When Pt on Si's site with added H near the interface of SiO2 on Si0.75Ge0.25(001) strained to Si (3.4 Å into the Si0.75Ge0.25 from interface 1) is calculated with r2SCAN (remark: one site in one model; shallow levels aren't counted), the charge state with minimum formation energy at the Si$_{0.75}$Ge$_{0.25}$ VBM is 0.00 e and the stable defect charge state at E$_F$ = E$_C$ of Si$_{0.75}$Ge$_{0.25}$ is -1 e.
We ran TASK on Ti on Si's site near the interface of pseudomorphic Si0.75Ge0.25 on Si(001) (2.0 Å into the Si from interface 1, at a site bonded to 4 Si) (remark: one site in one model; shallow levels aren't counted) and found that its charge state with minimum formation energy at the Si$_{0.75}$Ge$_{0.25}$ VBM is 0.00 e and its stable defect charge state at E$_F$ = E$_C$ of Si$_{0.75}$Ge$_{0.25}$ is -1 e.